Computed values

## bare monoclinic ZrO2(-111), surface Zr atom (bonded to 6 O, and to Br of the adsorbate; 1.3 Å below the adsorbate-free surface's top heavy atom) beside reacted HBr (split into Br (on Zr) and H (on O)), coverage 0.75 per nm²
r²SCAN ΔSCF on r²SCAN+rVV10 geometries results
remark: its lab check passed, but had no case like this; other products may be lower; less sure for a transition metal in a compound
binding energy offset of the zirconium 3d5/2 photoemission peak from the substrate's own peak: 0.02 eV
Zr 3d5/2 initial-state shift vs. the substrate line: 0.04 eV
core-hole screening contribution to the Zr 3d5/2 BE shift relative to the substrate signal: -0.02 eV

## hydroxylated α-cristobalite SiO2(101) (single silanols, 4.9 OH/nm²), Zr atom (in C4H14N3Zr; bonded to 3 N, and to 2 O of the surface) of the adsorbed product of the step O-Zr(NMe2)3* + NH3 → O-Zr(NH2)(NMe2)2* + HNMe2 (earlier: Zr(NMe2)4 binds at O-H and loses NMe2 as HNMe2), 0.61 nm⁻² coverage
HSE06 ΔSCF on r²SCAN+rVV10 geometries results
remark: not checked against measurements; the product may have lower forms; less sure for a transition metal in a compound
core-level Zr 3d5/2 binding-energy shift (relative to Zr bonded to 4 N in gaseous Zr(NMe2)4): 1.02 eV

## Ir(111)-(2×2) with 0.25 ML of O in fcc sites, Zr atom (bonded to 4 N, and to O and Ir of the surface) of intact adsorbed Zr(NMe2)4, 0.98 nm⁻² coverage
PBEsol ΔSCF on r²SCAN+rVV10 geometries results
remark: not checked against measurements; less sure for a transition metal in a compound
core-level Zr 3d5/2 binding-energy shift (relative to Zr bonded to 4 N in gaseous Zr(NMe2)4, after adding the adsorbate-free surface's work function): 0.70 eV

## hydroxyl-terminated wurtzite ZnO(0001) with bridging OH at a surface density of 5.6 nm⁻², Zr atom (in C6H18N3Zr; bonded to 3 N, and to 2 O of the surface) of the adsorbed product of the step O-H* + Zr(NMe2)4 → O-Zr(NMe2)3* + HNMe2, 0.92 nm⁻² coverage
r²SCAN ΔSCF on r²SCAN+rVV10 geometries results
remark: not checked against measurements; the slab has an unscreened polarization field; the product may have lower forms; less sure for a transition metal in a compound
core-level Zr 3d5/2 binding-energy shift (relative to Zr bonded to 4 N in gaseous Zr(NMe2)4): -1.48 eV
initial-state part of the Zr 3d5/2 shift (relative to Zr bonded to 4 N in gaseous Zr(NMe2)4): -0.73 eV
final-state (screening) part of the Zr 3d5/2 shift (relative to Zr bonded to 4 N in gaseous Zr(NMe2)4): -0.75 eV

## β-Si3N4(0001) with 6.0 NH2 and 6.0 NH per nm², Zr atom (in C9H17N2Zr; bonded to 2 N and 5 C, and to N of the surface) of the adsorbed product of the step N-H* + ZrCp(NMe2)3 → N-Zr(C5H5)(NMe2)2* + HNMe2, coverage 0.67 per nm²
PBEsol ΔSCF on r²SCAN+rVV10 geometries results
remark: not checked against measurements; the product may have lower forms; less sure for a transition metal in a compound
core-level Zr 3d5/2 binding-energy shift (relative to Zr bonded to 3 N and 5 C in gaseous ZrCp(NMe2)3): -0.83 eV

## gaseous tetramethoxozirconium (Zr(OMe)4), Zr atom (bonded to 4 O), free molecule
HSE06 ΔSCF on r²SCAN+rVV10 geometries results
remark: its lab check passed, but lacked some of these elements; less sure for a transition metal in a compound
shift in Zr 3d5/2 core ionisation energy relative to zirconium attached to 4 Cl in ZrCl4 gas: -2.37 eV

## bare Si(100) in the p(2×2) buckled-dimer reconstruction, Zr atom (in Cl2Zr; bonded to 2 Cl, and to 3 Si of the surface) of reacted ZrCl4 (split into Cl2Zr (on Si) and 2 × Cl (on Si)), 0.85 nm⁻² coverage
r²SCAN ΔSCF on r²SCAN+rVV10 geometries results
remark: not checked against measurements; other products may be lower; less sure, as electrons probably drifted into a level that the hole pulls down; less sure for a transition metal in a compound
shift in Zr 3d5/2 core ionisation energy relative to zirconium attached to 4 Cl in ZrCl4 gas: -3.65 eV
Zr 3d5/2 final-state shift (screening part only) vs. Zr bonded to 4 Cl in ZrCl4(g): -2.70 eV

## (-111)-oriented monoclinic HfO2 after surface hydroxylation (2.3 × 10¹⁴ terminal and 2.3 × 10¹⁴ bridging OH groups/cm²), Zr atom (in Cl3Zr; bonded to 3 Cl, and to 3 O of the surface) of reacted ZrCl4 (split into Cl3Zr (on Hf and O) and Cl (on Hf)), 0.76 nm⁻² coverage
HSE06 ΔSCF on r²SCAN+rVV10 geometries results
remark: not checked against measurements; other products may be lower; less sure for a transition metal in a compound
shift in Zr 3d5/2 core ionisation energy relative to zirconium attached to 4 Cl in ZrCl4 gas: -2.12 eV